Simulation summary

With DFT (LDA), we obtain for orthorhombic IrCoGeSi [Pmn2₁, orthorhombic] a density of states within about 0.2 eV of the Fermi level of 0.603 states/eV per atom.
With DFT (r2SCAN), we obtain for hexagonal TiN [P6₃/mmc, hexagonal] a density of states within about 0.2 eV of the Fermi level of 0.485 states/eV per atom.
Calculations on ScAs [Fm-3m] (on the lattice of YAs) with BLYP yield a density of states within about 0.2 eV of the Fermi level of 0.119 states/eV per atom, a shear modulus (Hill average) of 29.41 GPa, a Young's modulus (Hill average) of 68.20 GPa, an elastic constant C11 of 59.30 GPa, an elastic constant C12 of 20.39 GPa and an elastic constant C44 of 38.80 GPa.
Calculations on orthorhombic Sn₂NiPd [Pmc2₁, orthorhombic] (+3% uniaxial strain along [010], other dimensions held) with DFT-PBEsol yield a density of states within about 0.2 eV of the Fermi level of 0.300 states/eV per atom and a uniaxial stress, positive in tension of 3.373 GPa.
Calculations on hexagonal ZrC [P6₃/mmc, hexagonal] (started as NiAs type) with rSCAN yield a density of states within about 0.2 eV of the Fermi level of 0.251 states/eV per atom, a mean Fermi velocity of 4.367 10⁵ m/s and an energy relative to the rocksalt structure of 568.2 meV/atom.
With DFT (r2SCAN), we obtain for cubic SnAuLi₂ [F4̄3m, cubic] (-1.2% biaxial strain in the (111) plane) a density of states within about 0.2 eV of the Fermi level of 0.241 states/eV per atom, a mean Fermi velocity of 10.88 10⁵ m/s, an energy relative to the unstrained cell of 2.836 meV/atom and a mean in-plane stress, positive in tension of -1.784 GPa.
With DFT (LDA), we obtain for tetragonal In₃Te₂S [I4/mmm, tetragonal] (at 6 GPa) a density of states within about 0.2 eV of the Fermi level of 0.398 states/eV per atom.
Calculations on trigonal CuZnRb₂Cl₆ [P3̄m1, trigonal] with DFT (r2SCAN) yield a density of states within about 0.2 eV of the Fermi level of 0.440 states/eV per atom, a spin polarisation near the Fermi level of -100 % and a largest spin moment on one atom of 0.551 μB.
Calculations on orthorhombic Ni₅PdFeMn [Immm, orthorhombic] (+2.4% biaxial strain in the (010) plane, other dimensions held) with DFT-PBEsol yield a density of states within about 0.2 eV of the Fermi level of 0.759 states/eV per atom, a spin polarisation near the Fermi level of -42.07 %, a largest spin moment on one atom of 3.313 μB, an energy relative to the unstrained cell of 18.41 meV/atom and a mean in-plane stress, positive in tension of 10.35 GPa.
Calculations on monoclinic ordered W₀.₈₇₅Mo₀.₁₂₅ [C2/m, monoclinic] (+2.4% biaxial strain in the (001) plane) with DFT (r2SCAN) yield a density of states within about 0.2 eV of the Fermi level of 0.442 states/eV per atom and a mean in-plane stress, positive in tension of 12.07 GPa.
With revPBE, we obtain for hexagonal NbAs [P6₃/mmc, hexagonal] a density of states within about 0.2 eV of the Fermi level of 0.599 states/eV per atom.
Calculations on tetragonal HfCuBaO₄ [I4mm, tetragonal] with DFT-PBEsol (remark: doubtful) yield a density of states within about 0.2 eV of the Fermi level of 0.102 states/eV per atom.
With DFT-PBEsol, we obtain for orthorhombic PdPt₅Ge₂Si [Amm2, orthorhombic] (-1.5% uniaxial strain along [010]) a density of states within about 0.2 eV of the Fermi level of 0.223 states/eV per atom, an energy relative to the unstrained cell of 1.315 meV/atom and a uniaxial stress, positive in tension of -1.768 GPa.
Calculations on B2 HgLi (on the lattice of LiIn) with DFT (r2SCAN) yield a density of states within about 0.2 eV of the Fermi level of 0.306 states/eV per atom and a mean Fermi velocity of 11.91 10⁵ m/s.
With DFT (r2SCAN), we obtain for AuCu2Sn [Pmmn] a density of states within about 0.2 eV of the Fermi level of 0.250 states/eV per atom.
Calculations on orthorhombic Li₃SbAs₂Cl₂ [Fmm2, orthorhombic] (at 3 GPa) with MS2 yield a density of states within about 0.2 eV of the Fermi level of 0.132 states/eV per atom.
Calculations on tetragonal TaTi [P4/mmm, tetragonal] with TPSS yield a density of states within about 0.2 eV of the Fermi level of 1.533 states/eV per atom and a mean Fermi velocity of 3.540 10⁵ m/s.
Calculations on cubic perovskite MoBaO₃ (at 5 GPa) with PW91+U yield a density of states within about 0.2 eV of the Fermi level of 0.386 states/eV per atom.
Calculations on tetragonal ordered Zn₀.₅Cd₀.₅O [P4/mmm, tetragonal] with DFT (LDA) yield a density of states within about 0.2 eV of the Fermi level of 0.109 states/eV per atom.
Calculations on monoclinic FeMnB₈ [P2/m, monoclinic] (-3% uniaxial strain along [001]) with DFT-PBEsol yield a density of states within about 0.2 eV of the Fermi level of 0.167 states/eV per atom, a spin polarisation near the Fermi level of -12.39 % and a largest spin moment on one atom of 0.483 μB.
Calculations on bcc W with PW91 yield a density of states within about 0.2 eV of the Fermi level of 0.455 states/eV per atom and a mean Fermi velocity of 8.009 10⁵ m/s.
Calculations on tetragonal VTeF₂ [P4/mmm, tetragonal] with DFT-PBEsol (remark: not the ground state) yield a density of states within about 0.2 eV of the Fermi level of 0.807 states/eV per atom, a mean Fermi velocity of 2.580 10⁵ m/s, a spin polarisation near the Fermi level of 80.71 % and a largest spin moment on one atom of 1.379 μB.
With DFT-PBEsol, we obtain for BAl3Sb4 [Pmm2] (at 3 GPa) a density of states within about 0.2 eV of the Fermi level of 0.311 states/eV per atom.
With DFT-PBE, we obtain for CuGe2SnO5 [P3m1] a density of states within about 0.2 eV of the Fermi level of 0.248 states/eV per atom.
Calculations on trigonal Bi₂NiRu [P3̄m1, trigonal] (+1.6% biaxial strain in the (0001) plane) with DFT-PBE yield a density of states within about 0.2 eV of the Fermi level of 0.769 states/eV per atom, an energy relative to the unstrained cell of 4.700 meV/atom and a mean in-plane stress, positive in tension of 2.290 GPa.
With DFT-PBE, we obtain for hexagonal HoB₂ [P6/mmm, hexagonal] (+2% biaxial strain in the (0001) plane, other dimensions held) (remark: doubtful) a density of states within about 0.2 eV of the Fermi level of 0.657 states/eV per atom and a spin polarisation near the Fermi level of -48.56 %.
With DFT (r2SCAN), we obtain for monoclinic PdIrTi₂Si₄ [Pm, monoclinic] (-1.5% biaxial strain in the (001) plane) a density of states within about 0.2 eV of the Fermi level of 0.514 states/eV per atom, an energy relative to the unstrained cell of 2.525 meV/atom and a mean in-plane stress, positive in tension of -1.653 GPa.
With WC, we obtain for δ-WN [P6̄m2, hexagonal] (+2% biaxial strain in the (0001) plane, other dimensions held) a density of states within about 0.2 eV of the Fermi level of 0.499 states/eV per atom, a mean Fermi velocity of 7.158 10⁵ m/s, an energy relative to the unstrained cell of 21.00 meV/atom and a mean in-plane stress, positive in tension of 15.37 GPa.
Calculations on hexagonal AlLa₂As₃ [P6̄m2, hexagonal] with DFT (r2SCAN) yield a density of states within about 0.2 eV of the Fermi level of 0.367 states/eV per atom.
With DFT (r2SCAN), we obtain for tetragonal Al₂CuNi [P4mm, tetragonal] a density of states within about 0.2 eV of the Fermi level of 0.303 states/eV per atom and a mean Fermi velocity of 6.917 10⁵ m/s.
With WC, we obtain for orthorhombic Cd₂Ni₃Co₃C₂ [Pmmm, orthorhombic] a density of states within about 0.2 eV of the Fermi level of 0.681 states/eV per atom.
Calculations on orthorhombic Bi₃Ag [Cmmm, orthorhombic] with DFT (r2SCAN) yield a density of states within about 0.2 eV of the Fermi level of 0.523 states/eV per atom and a mean Fermi velocity of 8.297 10⁵ m/s.